{"compound": "gaseous InHMe2", "system": "name: hydridodimethylindium", "method": "binary-encounter-Bethe (BEB) theory on Hartree-Fock orbitals with an ωB97M-V threshold", "remark": "this method missed its lab check", "peak total electron-impact ionization cross section [Å²]": 10.7}